First-principles data

Calculations on a neutral Si-on-Sn antisite in trigonal ordered Si0.5Sn0.5 (P3m1, #156) (36-atom supercell) with HSE06 yield a calculated widest gap near the Fermi level of 0.747 eV and a calculated gap between filled and empty levels of 0.747 eV.

Calculations on trigonal TiSnS4 (P3m1, #156) with LDA yield a calculated widest gap near the Fermi level of 0.236 eV and a calculated gap between filled and empty levels of 0.236 eV.